| crystal | symmetry | functional | result |
|---|---|---|---|
| C4H2O4N2 | P21/c | r2SCAN+rVV10 | average C Bader charge 1.58 e; average H Bader charge 0.53 e; average O Bader charge -1.18 e; average N Bader charge -1.33 e |
| C5H4O3 | P21/c | r2SCAN+rVV10 | average C Bader charge 0.51 e; average H Bader charge 0.27 e; average O Bader charge -1.21 e |
| V5WAl2 | P-4m2 | DFT (r2SCAN) | average V Bader charge 0.32 e; average W Bader charge -2.20 e; average Al Bader charge 0.29 e |
| Y2GeMoO8 | I-4 | DFT (r2SCAN) | average Y Bader charge 2.31 e; average Ge Bader charge 2.46 e; average Mo Bader charge 2.82 e; average O Bader charge -1.24 e |
| C18H15AlCl3P | P-1 | r2SCAN+rVV10 | average Al Bader charge 2.41 e; average C Bader charge -0.14 e; average P Bader charge 1.57 e; average H Bader charge 0.07 e; average Cl Bader charge -0.83 e |
| Mn2Co4Sn2C | I4/mmm | DFT (r2SCAN) | average Mn Bader charge 0.62 e; average Co Bader charge -0.11 e; average Sn Bader charge 0.23 e; average C Bader charge -1.27 e |
| C6H6N2O2 | P21/c | r2SCAN+rVV10 | average C Bader charge 0.49 e; average H Bader charge 0.36 e; average O Bader charge -1.23 e; average N Bader charge -1.32 e |
| LiBaAgAs2 | I-4m2 | DFT (r2SCAN) | average Li Bader charge 0.87 e; average Ba Bader charge 1.33 e; average Ag Bader charge -0.14 e; average As Bader charge -1.03 e |
| CsBiIn2I6 | R3 | r2SCAN+rVV10 | average Cs Bader charge 0.84 e; average Bi Bader charge 1.18 e; average In Bader charge 0.63 e; average I Bader charge -0.55 e |
| NaLiMnTe2 | P3m1 | r2SCAN+rVV10 | average Na Bader charge 0.85 e; average Li Bader charge 0.87 e; average Mn Bader charge 0.94 e; average Te Bader charge -1.33 e |
| TiCoPt2 | P4/mmm | DFT (r2SCAN) | average Ti Bader charge 1.62 e; average Co Bader charge 0.23 e; average Pt Bader charge -0.92 e |
| Sc6PSe5 | C2/m | DFT (r2SCAN) | average Sc Bader charge 1.60 e; average P Bader charge -2.23 e; average Se Bader charge -1.47 e |